Simulation summary

| formula | symmetry | functional | average Bader volume of Be [Å³] | average Bader volume of Te [Å³] |
|---|---|---|---|---|
| beryllium telluride BeTe | F-43m | r2SCAN meta-GGA | 3.0 | 42.2 |